- Ru(Me-amd)2(CO)2 adsorbed on Al-terminated RuAl(100) precovered with 14.9 Al per nm², 1.61 nm² cell, Me-amd: N,N'-dimethylacetamidinate: RPBE//rev-vdW-DF2 (remark: the same calculation in rev-vdW-DF2 missed its lab check on clean surfaces; the surface itself rearranges; the layer is metastable) adsorption energy, with more negative values meaning stronger binding 0.13 eV
- MoCl5 adsorbed on Si-terminated tetragonal MoSi2(112) precovered with 4.8 Cl per nm², 1.24 nm² cell: RPBE//rev-vdW-DF2 (remark: the same calculation in rev-vdW-DF2 missed its lab check on clean surfaces; the surface itself rearranges; the layer rearranges into a higher form than its reference, and a lower one may exist; it may split as it lands) adsorption energy, with more negative values meaning stronger binding 1.62 eV
- MeOH adsorbed on fluorinated hexagonal La2O3(0001), with 15.0 F per nm², coverage 0.83 per nm², intact: HSE06-D3//r2SCAN+rVV10 (remark: not checked against measurements; one of several forms of this termination; the surface is metastable, as it has a lower form; a bond of the surface opens) E$_{ad}$ (negative values indicate attraction to the surface) -0.76 eV
- SiHCl$_3$ on Si-terminated Mo$_3$Si(110) with 11.8 N atoms per nm² preadsorbed, 1.35 nm² cell: r2SCAN+rVV10//rev-vdW-DF2 (remark: the same calculation in rev-vdW-DF2 missed its lab check on clean surfaces; the surface itself rearranges; the layer rearranges into a lower form than its reference; may include a further rebuilding of the surface) adsorption energy, with more negative values meaning stronger binding -0.54 eV
- CO adsorbed on a (321) molybdenum surface already carrying 9.0 CO per square nanometer, 1.11 nm² cell: r2SCAN+rVV10//rev-vdW-DF2 (remark: the same calculation in rev-vdW-DF2 missed its lab check on clean surfaces; the surface itself rearranges; the layer rearranges into a lower form than its reference; the search may have missed a lower arrangement of the layer) adsorption energy, with more negative values meaning stronger binding -1.29 eV, change in adsorption energy relative to the clean surface (positive = weaker binding) 1.13 eV
- atomic N adsorbed on hydroxylated tetragonal SrTiO3(001), SrO-ended, with 3.3 OH that bridge two Sr and 3.3 lattice OH per nm², coverage 0.83 per nm²: rev-vdW-DF2//r2SCAN+rVV10 (remark: not checked against measurements; the real surface's reconstruction is left out; the surface is metastable, as it has a lower form; a bond of the surface opens) E$_{ad}$ (negative values indicate attraction to the surface) -2.20 eV, ΔE$_{ads}$ relative to ½ N$_2$(g) 2.96 eV
- C$_2$H$_6$ adsorbed on the clean Ta(110) surface, coverage 0.81 per nm², intact: rev-vdW-DF2 (remark: the same calculation in r2SCAN+rVV10 missed its lab check) E$_{ad}$ (negative values indicate attraction to the surface) -0.20 eV
- aniline adsorbed on diamond(111), with one H on each top C atom, coverage 1.14 per nm², intact: ωB97M-V//r2SCAN+rVV10 (remark: not checked against measurements) E$_{ad}$ (negative values indicate attraction to the surface) -0.64 eV
- atomic Br adsorbed on bare monoclinic HfO2(-111), coverage 0.76 per nm²: r2SCAN+rVV10 (remark: not checked against measurements) E$_{ad}$ (negative values indicate attraction to the surface) -1.30 eV, ΔE$_{ads}$ relative to ½ Br$_2$(g) -0.13 eV
- SiMe4 adsorbed on bare GaAs(110), coverage 0.74 per nm², intact: rev-vdW-DF2//r2SCAN+rVV10 (remark: the same calculation in r2SCAN+rVV10 missed its lab check) E$_{ad}$ (negative values indicate attraction to the surface) -0.39 eV
- adsorbed SiH$_2$I$_2$ on NiSi(111) (mixed Ni/Si termination, CH$_2$CHCH$_2$ precoverage 1.7 nm⁻²), 1.16 nm² cell: optB88-vdW//rev-vdW-DF2 (remark: the same calculation in rev-vdW-DF2 missed its lab check on clean surfaces; an adsorbed state may be short-lived; it may split as it lands) adsorption energy, with more negative values meaning stronger binding -0.74 eV
- H$_2$ adsorbate on the Ir(111) slab with a pre-existing adlayer of 1.2 Cp rings/nm², 1.61 nm² cell: rev-vdW-DF2 (remark: this method missed its lab check on clean surfaces) adsorption energy, with more negative values meaning stronger binding -0.09 eV
- CH$_3$CHCH$_2$/Pt(111): r2SCAN+rVV10//rev-vdW-DF2 (remark: the same calculation in rev-vdW-DF2 missed its lab check) adsorption energy, with more negative values meaning stronger binding -1.80 eV, E$_{form}$ using CH$_4$ gas and H$_2$ gas as references 1.37 eV
- SiH$_2$Cl$_2$ on AlN(10-10) with NH$_2$ on all top Al sites and H on all top N sites, one per site, coverage 1.08 per nm², intact: HSE06-D3//r2SCAN+rVV10 (remark: not checked against measurements; partly dissociated, with a bond stretched by over 18%) E$_{ad}$ (negative values indicate attraction to the surface) -1.29 eV
- Si$_2$H$_6$ adsorbed on Co/Si-terminated CoSi(100) precovered with 1.3 iPr-amd per nm², 1.56 nm² cell, iPr-amd: N,N'-diisopropylacetamidinate: RPBE//rev-vdW-DF2 (remark: the same calculation in rev-vdW-DF2 missed its lab check on clean surfaces; it may split as it lands) adsorption energy, with more negative values meaning stronger binding -0.72 eV
- NO adsorbed on the Ru(0001) surface precovered with 9.8 × 10^14 O atoms/cm², 1.02 nm² cell: r2SCAN+rVV10//rev-vdW-DF2 (remark: the same calculation in rev-vdW-DF2 missed its lab check on clean surfaces) adsorption energy, with more negative values meaning stronger binding -2.42 eV, change in adsorption energy relative to the clean surface (positive = weaker binding) 0.48 eV
- chd adsorbed on Rh(100), chd: 1,3-cyclohexadiene: optB88-vdW//rev-vdW-DF2 (remark: the same calculation in rev-vdW-DF2 missed its lab check) adsorption energy, with more negative values meaning stronger binding -2.59 eV, E$_{form}$ using CH$_4$ gas and H$_2$ gas as references 3.92 eV
- AlI3 adsorbed on Al/Ni-terminated NiAl(110) precovered with 3.0 (EtCp) per nm², 1.64 nm² cell: RPBE//rev-vdW-DF2 (remark: the same calculation in rev-vdW-DF2 missed its lab check on clean surfaces; an adsorbed state may be short-lived; it may split as it lands) adsorption energy, with more negative values meaning stronger binding -0.86 eV
- Al(C$_2$H$_5$)$_3$ adsorbed on the Al-terminated (110) face of Al$_3$Ta after preadsorption of 7.2 CH$_3$ species per nm², 1.4 nm² cell: r2SCAN+rVV10//rev-vdW-DF2 (remark: the same calculation in rev-vdW-DF2 missed its lab check on clean surfaces; it may split as it lands; the layer has a lower arrangement that the search missed) adsorption energy, with more negative values meaning stronger binding -0.79 eV
- WOF on Si-terminated tetragonal WSi$_2$(112) in the presence of preadsorbed fluorine (9.6 × 10¹⁴ atoms/cm²), 1.24 nm² cell: optB88-vdW//rev-vdW-DF2 (remark: the same calculation in rev-vdW-DF2 missed its lab check on clean surfaces; the surface itself rearranges; the layer rearranges into a higher form than its reference, and a lower one may exist; may include a further rebuilding of the surface) adsorption energy, with more negative values meaning stronger binding -5.40 eV, change in adsorption energy relative to the clean surface (positive = weaker binding) 0.39 eV
- Al(N(CH3)2)2(EtCp) adsorbed on Al-terminated Ni2Al3(10-11): optB88-vdW//rev-vdW-DF2 (remark: the same calculation in rev-vdW-DF2 missed its lab check; an adsorbate's ring lies on the surface, and has nearly left its metal) adsorption energy, with more negative values meaning stronger binding -3.48 eV, formation energy taking Al(s), CH$_4$(g), NH$_3$(g) and H$_2$(g) as the reference states 6.51 eV
- CH$_4$ adsorbed on the Si-terminated (111) face of NiSi$_2$ after preadsorption of 5.2 CH$_3$ species per nm², 1.15 nm² cell: RPBE//rev-vdW-DF2 (remark: the same calculation in rev-vdW-DF2 missed its lab check on clean surfaces) adsorption energy, with more negative values meaning stronger binding 0.04 eV, change in adsorption energy relative to the clean surface (positive = weaker binding) -0.01 eV
- Si2Cl6 adsorbed on Si-terminated PtSi(011) (axes b < a < c) precovered with 15.8 Si per nm², 1.58 nm² cell: RPBE//rev-vdW-DF2 (remark: the same calculation in rev-vdW-DF2 missed its lab check on clean surfaces; the search may have missed a lower arrangement of the layer) adsorption energy, with more negative values meaning stronger binding 0.47 eV, change in adsorption energy relative to the clean surface (positive = weaker binding) 0.12 eV
- CO$_2$ on hydroxylated wz-ZnO(0001) with 5.6 nm⁻² bridging OH, coverage 0.92 per nm², intact: HSE06-D3//r2SCAN+rVV10 (remark: not checked against measurements; the slab has an unscreened polarization field; a bond of the surface opens) E$_{ad}$ (negative values indicate attraction to the surface) -1.74 eV
- nitrogen adatom on a clean gold (111) surface, coverage 0.86 per nm²: RPBE (remark: the same calculation in r2SCAN+rVV10 missed its lab check; the real surface's reconstruction is left out) E$_{ad}$ (negative values indicate attraction to the surface) -2.34 eV, ΔE$_{ads}$ relative to ½ N$_2$(g) 2.73 eV
- CH$_3$ adsorbed on the I-precovered (5.2 nm⁻²), Al/Sc-terminated Al$_3$Sc(111) surface, 1.16 nm² cell: optB88-vdW//rev-vdW-DF2 (remark: the same calculation in rev-vdW-DF2 missed its lab check on clean surfaces) adsorption energy, with more negative values meaning stronger binding -1.88 eV, change in adsorption energy relative to the clean surface (positive = weaker binding) 0.27 eV
- MgCp2 adsorbed on fluorinated anatase TiO2(101), with 5.2 terminal F and 5.2 bridging F per nm², coverage 0.86 per nm², intact: RPBE-D3//r2SCAN+rVV10 (remark: not checked against measurements; its spin isn't that in which it was relaxed; partly dissociated, with a bond stretched by over 18%; the gap nearly closes, so it's sensitive to the cell and method) E$_{ad}$ (negative values indicate attraction to the surface) -1.29 eV
- AlI3 adsorbed on Al/Co-terminated CoAl(110) precovered with 17.6 Co per nm², 0.91 nm² cell: rev-vdW-DF2 (remark: this method missed its lab check on clean surfaces; a pose with a barely broken bond is lower; close to its periodic image, so may depend on the cell's size; an adsorbate has partly split; an adsorbed state may be short-lived; it may split as it lands; a ligand has nearly left the adsorbed molecule) adsorption energy, with more negative values meaning stronger binding -4.08 eV
- PH$_3$ adsorbed on the bare (111) surface of Ge in a (2×2) adatom plus rest-atom reconstruction, coverage 0.60 per nm², intact: ωB97M-V//r2SCAN+rVV10 (remark: the same calculation in r2SCAN+rVV10 missed its lab check) E$_{ad}$ (negative values indicate attraction to the surface) -0.38 eV
- N adatom on clean α-Al$_2$O$_3$(1-102), coverage 0.82 per nm²: rev-vdW-DF2//r2SCAN+rVV10 (remark: not checked against measurements) E$_{ad}$ (negative values indicate attraction to the surface) -1.13 eV, ΔE$_{ads}$ relative to ½ N$_2$(g) 4.02 eV
- WCl$_5$ on hydroxyl-covered β-Ga$_2$O$_3$(010), terminal OH density 5.8 nm⁻², bridging OH density 5.8 nm⁻², coverage 0.73 per nm², intact: rev-vdW-DF2//r2SCAN+rVV10 (remark: not checked against measurements; a bond of the surface opens) E$_{ad}$ (negative values indicate attraction to the surface) -2.16 eV
- TiI4 adsorbed on Al-terminated γ-TiAl(110) precovered with 8.8 CH3 per nm², 1.37 nm² cell: rev-vdW-DF2 (remark: this method missed its lab check on clean surfaces; the surface itself rearranges; the layer rearranges into a lower form than its reference; the layer has a lower arrangement that the search missed; the search may have missed a lower arrangement of the layer; may include a further rebuilding of the surface; the layer is metastable) adsorption energy, with more negative values meaning stronger binding -0.73 eV